DFT results

According to r2SCAN on HSE06 geometries, a complex of the H interstitial and Zr-site Y (H$_\text{i}$–Y$_\text{Zr}$) in ordered Hf$_{0.5}$Zr$_{0.5}$O$_2$ (Pc) (polar orthorhombic phase, Hf and Zr in alternate (001) planes, charge -1, spin 1/2, about C1 symmetry, nucleus: O with 2 Hf at 2.13 to 2.28 Å and 2 Zr at 2.14 to 2.21 Å, 2.21 Å from the atom with the most spin) (remark: this charge is never the stable one; in a test radical the isotropic part was over 25% off the all-electron value) has a ¹⁷O hyperfine coupling (A$_{xx}$ + A$_{yy}$ + A$_{zz}$)/3 of -15.4 MHz and a ¹⁷O anisotropic HFCC A$_{aniso}$ (A∥ = A$_{iso}$ + 2A_aniso) of -6.13 MHz.

According to HSE06 hybrid DFT, a complex of Hf-site Lu and Hf-site Lu (LuHf–LuHf) in monoclinic HfO$_2$ (charge -1, spin 1/2, about C1 symmetry, nucleus: O with 1 Hf at 2.10 Å and 2 Lu at 2.23 to 2.30 Å, with the most spin) (remark: this charge is never the stable one) has a ¹⁷O hyperfine coupling (A$_{xx}$ + A$_{yy}$ + A$_{zz}$)/3 of -42.6 MHz, a ¹⁷O anisotropic HFCC A$_{aniso}$ (A∥ = A$_{iso}$ + 2A_aniso) of -122 MHz, an oxygen-17 quadrupole coupling constant (QCC) of -15.1 MHz, an asymmetry parameter of the electric-field-gradient (EFG) tensor of 0.18, a N↑ − N↓ in the atom's Voronoi cell of 0.832 electrons and a l = 0 projected spin population in the atom's PAW sphere of 0.011 electrons.

According to PBEsol on HSE06 geometries, a complex of O-site N and O-site F (NO–FO) in sapphire (Al$_2$O$_3$) (charge -1, spin 1/2, about C1 symmetry, nucleus: O with 4 Al at 1.83 to 1.95 Å, 1.88 Å from the atom with the most spin) (remark: this charge is never the stable one) has a ¹⁷O hyperfine coupling (A$_{xx}$ + A$_{yy}$ + A$_{zz}$)/3 of -94.9 MHz, a ¹⁷O anisotropic HFCC A$_{aniso}$ (A∥ = A$_{iso}$ + 2A_aniso) of -4.22 MHz, an oxygen-17 quadrupole coupling constant (QCC) of 2.26 MHz and a N↑ − N↓ in the atom's Voronoi cell of 0.046 electrons.

At the HSE06 hybrid DFT level, S on O's site in beta-Ga2O3 (C2/m) (charge +1, spin 1/2, on the O site with 3 Ga at a mean 1.91 Å, about C1 symmetry, nucleus: O with 3 Ga at 1.87 to 2.06 Å, 2.54 Å from the atom with the most spin) (remark: this charge is never the stable one) shows a ¹⁷O hyperfine coupling (A$_{xx}$ + A$_{yy}$ + A$_{zz}$)/3 of -75.4 MHz, a ¹⁷O anisotropic HFCC A$_{aniso}$ (A∥ = A$_{iso}$ + 2A_aniso) of -42.7 MHz, an oxygen-17 quadrupole coupling constant (QCC) of 3.93 MHz, an asymmetry parameter of the electric-field-gradient (EFG) tensor of 0.61, a N↑ − N↓ in the atom's Voronoi cell of 0.259 electrons and a l = 0 projected spin population in the atom's PAW sphere of 0.011 electrons.